According to DFT (r2SCAN), TiIr₆Al₅ in Immm has a N(E_F) of 0.25 per eV per atom.

At the DFT (r2SCAN) level, Sr₃Mg₂In₃ in Cmcm shows an absorptive part of the interband relative permittivity at 3 eV of 9.7 and an absorptive part of the interband relative permittivity at 5 eV of 3.3.

At the r²SCAN+U level, SrCaMnWO₆ in F-43m shows a ΔE_hull of 95 meV per atom and a mass per unit volume of 5.99 g/cc.

According to DFT (r2SCAN), Sc₂Ti₂O₅S₂ in I4/mmm has a magnitude of the Ti quadrupole coupling constant of 19.5 MHz, a highest NQR transition frequency for Ti of 4.18 MHz, an EFG tensor eigenvalue V_zz for S of -0.48 ×10²¹ V/m², a (V_xx − V_yy)/V_zz at the S site of 0.00, a magnitude of the S quadrupole coupling constant of 0.806 MHz and a highest NQR transition frequency for S of 0.403 MHz.

According to DFT (r2SCAN), MgAs4 in P21/c has a pressure derivative of the band gap of -54.2 meV/GPa, a computed ∂E_g/∂(ln V) of 2.69 eV, a computed slope of the minimum direct gap vs. ln(V/V_0) of 2.78 eV and a bulk modulus of 49.6 GPa.

At the r²SCAN+U level, CuMn₂O₄ (copper manganite) in Imma shows a single-crystal elastic constant C11 of 269 GPa, a single-crystal elastic constant C12 of 96.2 GPa, a single-crystal elastic constant C13 of 123 GPa, a single-crystal elastic constant C22 of 270 GPa, a single-crystal elastic constant C23 of 138 GPa and a single-crystal elastic constant C33 of 223 GPa.

According to DFT (r2SCAN), Ba₂Ag₃Zn₄Sn in P-4m2 has a mean Bader atomic volume of barium of 27.2 Å^3, a mean Bader atomic volume of silver of 25.4 Å^3, a mean Bader atomic volume of zinc of 19.5 Å^3 and a mean Bader atomic volume of tin of 28.9 Å^3.

According to DFT (r2SCAN), LaCoZn₂ in R3m has a formation energy from the elements of -0.14 eV/atom.

According to DFT (r2SCAN), LiSrP in P-6m2 has an effective mass of electrons in the (001) plane of 1.2 m0 and an electron effective mass along the c axis of 0.68 m0.

At the r²SCAN+rVV10 level, CrTeSe₄ in C2/m shows a Cr–Se nearest-neighbor distance of 2.53 angstrom and a Te–Se nearest-neighbor distance of 2.70 angstrom.

According to r²SCAN+rVV10, C₁₃H₁₁N₃O₂ in Cc has a per-atom electron population of the occupied N(2p) states of 2.7 and a VBM-referenced center of mass of the occupied N 2p partial DOS of -6.10 eV.

According to DFT (r2SCAN), FrSc(CO₃)₂ in C2/c has an EFG tensor eigenvalue V_zz for Fr of 14.8 ×10²¹ V/m², a (V_xx − V_yy)/V_zz at the Fr site of 0.77, an EFG tensor eigenvalue V_zz for Sc of -2.65 ×10²¹ V/m², a (V_xx − V_yy)/V_zz at the Sc site of 0.13, a magnitude of the Sc quadrupole coupling constant of 14.1 MHz and a highest NQR transition frequency for Sc of 3.01 MHz.

According to r²SCAN+rVV10, C₁₄H₁₃AgN₂O₁₀ in P-1 has a m_e* along b of 2.8 m0.

At the r²SCAN+rVV10 level, SnS₂ (tin disulfide) in Ibam shows a CBM effective mass of 0.36 m0.

According to hybrid DFT (HSE06), CsUZrTe₅ in Pmma has a computed bandgap energy of 0.00 eV.

At the DFT (r2SCAN) level, K₂ScIO₆ in R-3m shows an I–O nearest-neighbor distance of 1.88 angstrom, a Sc–O nearest-neighbor distance of 2.04 angstrom and a K–O nearest-neighbor distance of 2.68 angstrom.

At the DFT (r2SCAN) level, the 193Ir Mössbauer parameters of Ca₄Ir in I4₁/amd shows an Ir Mössbauer shift δ (w.r.t. Ir metal) of 2.46 mm/s.

At the DFT (r2SCAN) level, MnRu₅Al₆ in Immm shows an average Bader charge of Mn of 0.18 e, an average Bader charge of Ru of -2.39 e and an average Bader charge of Al of 1.96 e.

According to r²SCAN+U, Cu₂NiO₃ in Pmmn has an average Bader charge of Cu of 1.13 e, an average Bader charge of Ni of 1.31 e and an average Bader charge of O of -1.19 e.

According to DFT (r2SCAN), MgMnRh₄Ga₂ in P4/mmm has a bulk resistivity times mean free path along the axis where the product is largest of 16.8 ×10⁻¹⁶ Ω m².

At the r²SCAN+rVV10 level, C₁₀H₁₀N₆ in P-1 shows an n-type DOS effective mass of 8.0 m0, a conduction-band effective DOS at room temperature of 5.7e+20 cm^-3, an energy separation between the two lowest conduction bands of 0.00 eV, a m_h* of 4.5 m0, a hole density-of-states effective mass of 8.6 m0 and an effective valence band density of states (300 K) of 6.4e+20 cm^-3.

At the hybrid DFT (HSE06) level, Cs₄AgI₃ in Cmmm shows a computed bandgap energy of 2.66 eV.

According to r²SCAN+rVV10, Y8Si3Te4S in R-3m has a N(E_F) of 0.28 per eV per atom.

At the DFT (r2SCAN) level, Ru₄PtGa₅ in P4/mmm shows a plasma energy of 5.66 eV, an rms Fermi velocity ⟨v_F²⟩^(1/2) of 5.06 ×10⁵ m/s, a figure of merit ρ_0λ of 9.61 ×10⁻¹⁶ Ω m², an ω_p,min of 4.31 eV, a largest intraband plasma frequency of 6.22 eV and a resistivity scaling figure of merit ρλ for the best axis of 7.72 ×10⁻¹⁶ Ω m².

At the r²SCAN+rVV10 level, Te₃Se in C2/m (remark: metallic, and in good metals electrons carry most of the heat) shows a B/G of 5.92, a longitudinal sound velocity v_L of 3.11 km s⁻¹, a transverse speed of sound of 1.15 km s⁻¹, an average acoustic velocity of 1.31 km s⁻¹, a Debye temperature of 126 K and a glass limit of κ_lat of 0.32 W/m-K.

According to DFT (r2SCAN), Ca₂MgAgN in P4/mmm has a width of the energy range where the principal components of Re ε differ in sign of 0.00 eV and a mean interband ε″ (800–2500 nm) of 14.

At the DFT (r2SCAN) level, Sr2Pt4Ge3Bi in P-4m2 shows a magnitude of the Bi quadrupole coupling constant of 389 MHz and a highest NQR transition frequency for Bi of 64.8 MHz.

At the DFT (r2SCAN) level, Mg2TiGeN4 in Pmn21 shows a mean Bader atomic volume of magnesium of 5.2 Å^3, a mean Bader atomic volume of titanium of 8.5 Å^3, a mean Bader atomic volume of germanium of 9.0 Å^3 and a mean Bader atomic volume of nitrogen of 17.1 Å^3.

At the DFT (r2SCAN) level, BiCuGe2S6 in C2/c shows a formation energy from the elements of -0.31 eV/atom.

According to DFT (r2SCAN), Sc₆Fe₂Rh in Immm has a largest local spin moment inside an integration sphere of 2.27 Bohr magnetons.

At the r²SCAN+rVV10 level, Ca₂PtSb in P2₁/m shows a per-atom electron population of the occupied Pt(5d) states of 9.4, a band center ε_5d − E_F of occupied Pt states of -2.69 eV, a per-atom electron population of the occupied Sb(5s) states of 1.7, a band center ε_5s − E_F of occupied Sb states of -9.52 eV, a per-atom electron population of the occupied Sb(5p) states of 4.4 and a band center ε_5p − E_F of occupied Sb states of -2.55 eV.

At the DFT (r2SCAN) level, ordered K₀.₈Na₀.₂H in R-3m shows a r2SCAN band gap without spin-orbit coupling of 3.86 eV.